DFT results

1. AtLaSe (space group R-3m): r2SCAN+D3(BJ) volume 39 Å³ per atom